DFT results

compound  symmetry  system  method  remark  result
SrBi2O4  C2/m  -  r2SCAN+rVV10 with the gap of HSE06, with independent particles  -  thin-film extinction coefficient (k) at λ = 193 nm 1.18; film refractive index at 193 nm 2.19
defect chalcopyrite zinc thiogallate  -  -  perturbation theory (r2SCAN)  -  ion-clamped dielectric constant passed to AMSET 5.6
AgAl3Sb2Te2  P-4m2  -  r2SCAN  -  average volume per atom 30.1 Å³ per atom
TiZn4  Imma  -  r2SCAN  -  theoretical density 7.05 g/cm³; E_compound − E_competing phases 21 meV/atom; cohesive energy of the solid 2.28 eV per atom; total density of states (TDOS) at EF 0.53 per eV per atom
La3BiS6  P21/m  temperature: 900, bands: hse06, carriers: holes, doping: 19  strained cells' stresses (r2SCAN)  -  longitudinal modulus M passed to AMSET 116 GPa
Ca3NiMnO6  R-3c  -  r2SCAN  -  average volume per atom 11.4 Å³ per atom
Au2TeSe2  C2/m  (001)-oriented surface  r2SCAN+rVV10  perhaps lowered by a distortion  specific surface energy 0.41 J/m²
Ba3P4  Fdd2  -  r2SCAN+rVV10  -  formation energy from the elements -1.19 eV per atom
Hf3CSb  Cmcm  -  r2SCAN  -  r2SCAN resistivity of a square wire of width 8 nm at 300 K 35.7 μΩ cm
Sc3Ge4  Cmcm  -  r2SCAN  -  net spin moment 0.00 μB per atom
Na2Cu5Si4O14  P-1  -  Boltzmann equation in r2SCAN+U  without scattering by spins  lattice thermal conductivity anisotropy κ_max/κ_min at 300 K (r2SCAN+U, BTE) 3.90; κ_lat along the lowest-conductivity axis (T = 300 K, BTE, r²SCAN+U) 1.87 W m-1 K-1; r2SCAN+U direction-averaged lattice thermal conductivity κL at 300 K 5.30 W m-1 K-1
Bi2As2Se3  R-3m  -  optB86b-vdW  -  formation energy from the elements -0.22 eV per atom